MS0 run on WRu2Ni3Al4 [P4mm], +2% uniaxial deformation along [110] finished: theoretical band gap = 0.0 eV
SCAN+rVV10 run on Ga3AlPAs3 [P3m1], +2% biaxial strain in the (10-10) plane, other dimensions held finished: theoretical band gap = 0.8 eV
LDA run on Sc5P4S [I4/mmm] finished: theoretical band gap = 0.0 eV
r²SCAN+SOC run on Cu3Ta13 [Amm2], cell parameters taken from Cu3Mo13 finished: theoretical band gap = 0.0 eV